When the reaction Cu(hfac)(vtms)(g) + 1/2 chd(g) → Cu(s) + Hhfac(g) + vtms(g) + 1/2 C6H6(g) (Hhfac: hexafluoroacetylacetone (enol), chd: 1,3-cyclohexadiene, hfac: hexafluoroacetylacetonate, vtms: vinyltrimethylsilane, SiC5H12) is calculated with ωB97M-V with measured sublimation enthalpies (remark: this method missed its lab check), the reaction enthalpy at 298 K is -0.14 eV. We ran ωB97M(2) with measured sublimation enthalpies and rev-vdW-DF2's formation energy of the solid on the reaction Ni(iPr-dad)2(g) + Al(CH3CH(CH2)CH3)3(g) → NiAl(s) + 2 iPr-dad(g) + 3 CH3C(CH2)CH3(g) + 3/2 H2(g) (iPr-dad: 1,4-diisopropyl-1,4-diazabutadiene) (remark: the same calculation in ωB97M-V missed its lab check) and found that its reaction enthalpy at 298 K is 1.29 eV.